Computed values

Task: estimate the PET-OMAD-S+D3(BJ) (machine-learned potential) result for GaAlS2 (P-6m2, no. 187) (remark: without LO-TO splitting).
Answer: highest phonon wavenumber at q = 0 (without LO–TO splitting) 502 cm⁻¹

Task: estimate the GGA-PBEsol result for Ni2Ge (P63/mmc) (-2% biaxial strain in the (0001) plane) (remark: without LO-TO splitting).
Answer: highest phonon wavenumber at q = 0 (without LO–TO splitting) 333 cm⁻¹

Q: What does MACE-MPA-0 (machine-learned potential) give for Co2CuSi2 (P4/mbm) (remark: without LO-TO splitting)?
A: The highest phonon wavenumber at q = 0 (without LO–TO splitting) is 414 cm⁻¹.

Task: estimate the rVV10 result for PbZnS2 (Pmn21, no. 31) (pressurized to 4 GPa) (remark: without LO-TO splitting).
Answer: highest phonon wavenumber at q = 0 (without LO–TO splitting) 335 cm⁻¹

Task: estimate the rVV10 result for vulcanite CuTe (Pmmn, no. 59) (remark: without LO-TO splitting).
Answer: highest phonon wavenumber at q = 0 (without LO–TO splitting) 194 cm⁻¹

Task: estimate the GGA-PBEsol result for LaIr2In2 (I4/mmm, no. 139) (remark: without LO-TO splitting).
Answer: highest phonon wavenumber at q = 0 (without LO–TO splitting) 213 cm⁻¹

Task: estimate the r²SCAN result for MgTe (R3m) (remark: without LO-TO splitting).
Answer: highest phonon wavenumber at q = 0 (without LO–TO splitting) 272 cm⁻¹

Task: estimate the GGA-PBEsol result for Zr2MoC2N (P-3m1, no. 164) (remark: without LO-TO splitting).
Answer: highest phonon wavenumber at q = 0 (without LO–TO splitting) 616 cm⁻¹

Q: What does GGA-PBEsol give for HfZrO4 (P2/c, no. 13) (remark: without LO-TO splitting)?
A: The highest phonon wavenumber at q = 0 (without LO–TO splitting) is 793 cm⁻¹.

Q: What does PET-OMat-S (machine-learned potential) give for TiRhCu2Al8 (P422, no. 89) (remark: without LO-TO splitting)?
A: The highest phonon wavenumber at q = 0 (without LO–TO splitting) is 340 cm⁻¹.

Task: estimate the r²SCAN result for Sr3AsBi (Pmmn, no. 59) (remark: without LO-TO splitting).
Answer: highest phonon wavenumber at q = 0 (without LO–TO splitting) 164 cm⁻¹

Task: estimate the r²SCAN result for SiGeO4 (P1, no. 1) (pressurized to 2 GPa) (remark: without LO-TO splitting).
Answer: highest phonon wavenumber at q = 0 (without LO–TO splitting) 1118 cm⁻¹

Task: estimate the r²SCAN result for W3Rh5 (Amm2, no. 38) (pressurized to 1.5 GPa) (remark: without LO-TO splitting).
Answer: highest phonon wavenumber at q = 0 (without LO–TO splitting) 249 cm⁻¹

Q: What does optPBE-vdW give for stannite Cu2HgGeS4 (under +3.38% shear between [001] and [110]) (remark: without LO-TO splitting)?
A: The highest phonon wavenumber at q = 0 (without LO–TO splitting) is 343 cm⁻¹.

Task: estimate the MACE-MPA-0 (machine-learned potential) result for SrBiBS4 (C2/m, no. 12) (remark: without LO-TO splitting).
Answer: highest phonon wavenumber at q = 0 (without LO–TO splitting) 822 cm⁻¹

Task: estimate the GGA-PBEsol result for BaLa2TiO6 (R3) (remark: without LO-TO splitting).
Answer: highest phonon wavenumber at q = 0 (without LO–TO splitting) 598 cm⁻¹